Formula & Case & Theory & r_min(C–C bond) [Å] & Longest C–C bond distance [Å] & r_min(C–H bond) [Å] & r_max(C–H) [Å] \\
\hline
gaseous nBu & name: butyl radical & ωB97X-D3(BJ) & 1.491 & 1.531 & 1.094 & 1.112 \\